According to HSE06 hybrid DFT, InGa2As3 in C2221 has a calculated energy band gap of 0.86 eV. At the DFT (PBEsol) level, CrAg3Se4 in P-43m shows an E_f of -0.10 eV atom⁻¹. According to r2SCAN0, Bi₂STeCl₂ in P3m1 has a calculated largest gap near EF of 2.328 eV and a calculated HOMO-LUMO gap of 2.328 eV. According to HSE06 hybrid DFT, Ru_Rh[0] (next to 2 Pt, 4 Rh and 6 Ru) in Ru₅Rh₄Pt in Pm (40-atom cell, from the pure elements) (remark: doubtful: it includes the strain energy of another functional's geometry) has a formation enthalpy of -0.13 eV. At the HSE06 hybrid DFT level, V_P[0] (5-fold site) in Sc₂Ru₁₂P₇ in P6̄ (42-atom cell, from the pure elements) (remark: doubtful: it includes the strain energy of another functional's geometry) shows a formation enthalpy of 5.53 eV. At the r2SCAN meta-GGA level, SrCaGa₄ in F4̄3m shows a lattice parameter a of 8.025 Å. At the rVV10 level, Ti₃TaIn₂ in P4/mmm shows a density of electronic states g(E) within roughly 0.2 eV on either side of the Fermi level of 0.742 states/eV per atom. At the DFT-LDA level, V_Ge[0] (next to 3 Ni and 6 Ta) in TaNiGe in P6̄2m (27-atom cell, from the pure elements) (remark: doubtful: it includes the strain energy of another functional's geometry) shows a formation enthalpy of 2.67 eV. According to DFT (PBEsol), BaPb2S3 in P-3m1 has an E_f of -1.08 eV atom⁻¹. At the r2SCAN meta-GGA level, FeCoNi in Pnma shows a cell volume per atom of 11.0 Å³ per atom. According to r2SCAN meta-GGA, V_Mg[0] in MgTiZn₂ in P4/mmm (32-atom cell) has an average outward relaxation of the first-neighbor shell around the defect of -0.090 Å and a largest host-atom relaxation distance of 0.186 Å. According to DFT-LDA, a MoCr₄(100) slab in I4/m (9.7 Å film) has a work function of 4.38 eV. According to optB88-vdW, Ir_Ru in WRuNi₂ in P4/mmm (1 in 8) has a density of electronic states g(E) within roughly 0.4 eV on either side of the Fermi level of 0.778 states/eV per atom. According to vdW-DF2, a Ti₃PdNi₂(101) slab in P4/mmm (10.8 Å film) has a calculated energy band gap of 0.00 eV. According to HSE06 hybrid DFT, a NaSr₃Sb₂H(100) slab in Immm (9.4 Å film) has an ionization potential (IP) of 2.66 eV. According to HSE06 hybrid DFT, Ti₄MoIr₅ in P4/mmm has a density of electronic states g(E) within roughly 0.2 eV on either side of the Fermi level of 0.545 states/eV per atom.